Computed values

Within DFT (PBEsol), the orthorhombic Al1 Y1(001) surface in Cmcm, No. 63 (film 4.4 angstroms in thickness) is found to have a work function of 3.37 eV.
Within optB88-vdW, a Te dopant on a Br site (Te(Br)) (site 3 of 3) in trigonal Br3 Cl1 H2 Sc2 in P3m1, No. 156 (1/12 substitution) (remark: doubtful: it includes the strain energy of another functional's geometry) is found to have a substitution energy of 3.09 eV.
Within PET-OMat-S (machine-learned potential), tetragonal Ge1 Zr2 in I4/mmm, No. 139 is found to have a shear modulus (Hill average) of 54.09 GPa, a Young's modulus (Hill average) of 139.6 GPa, an elastic constant C11 of 156.7 GPa, an elastic constant C12 of 125.0 GPa, an elastic constant C13 of 45.68 GPa and an elastic constant C33 of 254.9 GPa.
Within SG4, a neutral native N interstitial (Nᵢ) in tetragonal Hf4 Mg1 N5 in I4/m, No. 87 (30-atom supercell, referenced to the pure elements) (remark: doubtful: it includes the strain energy of another functional's geometry) is found to have a formation energy of 3.29 eV.
monoclinic Au2 Cu1 Te4 in C2/m, No. 12 was studied in DFT (PBEsol), where its elastic Debye temperature equals 174.9 K.
An In dopant on a Cu site (In(Cu)) in cubic Cu1 Pt7 in Fm3̄m, No. 225 (1/4 substitution) was studied in DFT (r2SCAN), where its lattice constant a equals 7.841 Å, its mean distance from the doped site to its 12 nearest neighbours equals 2.817 Å and its change in volume per atom equals 1.365 %.
Within HISS, a Si dopant on a Ga site (Si(Ga)) (5-fold site) in tetragonal Al4 Ga3 La2 Zn1 in P4̄m2, No. 115 (1/12 substitution) is found to have a density of states within about 0.4 eV of the Fermi level of 0.332 states/eV per atom.
A Se dopant on a C site (Se(C)) (site 1 of 2) in trigonal C1 N2 Nb2 Ta1 in P3m1, No. 156 (1/8 substitution) was studied in optB88-vdW, where its density of states within about 0.4 eV of the Fermi level equals 0.323 states/eV per atom.
A neutral Zn vacancy defect (Vac(Zn)) (next to 6 Al, 4 Ti and 2 Zn) in orthorhombic Al3 Ti2 Zn3 in Pmmm, No. 47 (32-atom supercell, referenced to the pure elements) was studied in DFT (PBEsol), where its formation energy equals 1.90 eV.
Within DFT (PBEsol), the cubic Mn3 Rh1(111) surface in Pm3̄m, No. 221 (film 6.2 angstroms in thickness) (remark: doubtful) is found to have a magnetic moment of 0.57 μB/atom.
Within BEEF-vdW, rutile iridium oxide is found to have a density of states within about 0.4 eV of the Fermi level of 0.518 states/eV per atom.
Te substituting for Mo (site 2 of 2) in Zn3Mo2O9 in P21/m (1 in 4) was studied in PBE0-1/3, where its computed widest gap near the Fermi level equals 5.417 eV and its computed gap between filled and empty levels equals 5.417 eV.
Na substituting for Sr in SrTa2O6 in Pnma (1 in 4) was studied in DFT (r2SCAN), where its lattice constant a equals 11.06 Å, its lattice constant b equals 7.643 Å, its lattice constant c equals 5.617 Å, its mean distance from the doped site to its 8 nearest neighbours equals 2.645 Å and its change in volume per atom equals 0.081 %.
Ag2Al2STe3 in C2 was studied in PBE0, where its computed widest gap near the Fermi level equals 2.813 eV and its computed gap between filled and empty levels equals 2.813 eV.
the monoclinic N2 O3 Zr8(110) surface in C2/m, No. 12 (film 11.0 angstroms in thickness) was studied in DFT (PBEsol), where its work function equals 3.17 eV.
the hexagonal Ir1 Sc1 Ti1(101̄0) surface in P6̄2m, No. 189 (film 3.8 angstroms in thickness) was studied in r2SCAN+SOC, where its computed band gap equals 0.00 eV.
Within HSE03, a Bi dopant on a Se site (Bi(Se)) (site 3 of 3) in monoclinic Mo1 S1 Se3 W1 in P2/m, No. 10 (1/12 substitution) is found to have a computed widest gap near the Fermi level of 0.868 eV and a computed gap between filled and empty levels of 0.000 eV.
Within vdW-DF-cx, the orthorhombic As1 Ir1 Zr1(100) surface in Imm2, No. 44 (film 8.3 angstroms in thickness) (remark: doubtful: it includes the strain energy of another functional's geometry) is found to have a surface energy of 2.03 J/m2.
MnFe3 in P4/mmm was studied in DFT (PBEsol), where its lattice constant a equals 2.766 Å, its lattice constant c equals 5.618 Å, its density equals 8.593 g/cm³, its mean distance to the nearest neighbour equals 2.405 Å and its shortest distance between two atoms equals 2.403 Å.
CaY2Au2CuIn3 in Cm was studied in hybrid DFT (HSE06), where its density of states within about 0.4 eV of the Fermi level equals 0.392 states/eV per atom.
Within DFT (PBEsol), the hexagonal Li1 O2 Ta1(112̄0) surface in P6₃/mmc, No. 194 (film 4.3 angstroms in thickness) is found to have a computed band gap of 0.00 eV.
A sheet of beta-InSe in P63/mmc (2 layers) was studied in rev-vdW-DF2, where its hole mass (harmonic mean over directions) equals 2.097 m_e.
Within hybrid DFT (HSE06), a neutral native P interstitial (Pᵢ) in rhombohedral Ga4 In1 P2 Sb3 in R3m, No. 160 (30 atoms per supercell) is found to have a density of states within about 0.4 eV of the Fermi level of 0.102 states/eV per atom.
Within DFT (r2SCAN), monoclinic As3 Ga1 In4 Sb2 in Cm, No. 8 is found to have a lattice constant a of 14.56 Å, a lattice constant b of 4.383 Å and a lattice constant c of 10.72 Å.
Within DFT (PBEsol), GaAl4As4Sb in I-4m2 is found to have a bulk modulus of 67 GPa.
Within DFT (PBEsol), a Rh dopant on a Bi site (Rh(Bi)) in rhombohedral BiAlO₃ in R3c, No. 161 (1/8 substitution) is found to have a computed widest gap near the Fermi level of 1.697 eV and a computed gap between filled and empty levels of 1.697 eV.
OsHCl6 in C2/m was studied in DFT (PBEsol), where its largest spin moment on one atom equals 1.674 μB.
Within r2SCAN+D4, a neutral S vacancy defect (Vac(S)) (site 3 of 7) in rhombohedral Mg2 S7 Zn5 in R3m, No. 160 (42-atom supercell, referenced to the pure elements) (remark: doubtful: it includes the strain energy of another functional's geometry) is found to have a formation energy of 4.58 eV.
A neutral Zr-on-Ge antisite in Zr2Cu2GeSiSb2 in P-4m2 (32-atom cell) was studied in DFT (r2SCAN), where its mean outward shift of the defect site's first shell of neighbours equals 0.077 Å and its largest shift of a host atom equals 0.108 Å.
Within r2SCAN+rVV10, the (11-20) surface of V2Mn3CoSi2 in R3m (9.9 Å film) (remark: doubtful) is found to have a density of states within about 0.2 eV of the Fermi level of 0.404 states/eV per atom, a spin polarisation near the Fermi level of -57.74 % and a largest spin moment on one atom of 3.441 μB.
Within HSE12, the tetragonal Au1 C2 K1(110) surface in P4/mmm, No. 123 (film 14.9 angstroms in thickness) is found to have an ionization potential of 5.78 eV.
Within DFT (r2SCAN), the rhombohedral Co1 Mg1 O6 Y2(112̄0) surface in R3̄, No. 148 (film 10.8 angstroms in thickness) (remark: doubtful) is found to have a computed band gap of 0.57 eV.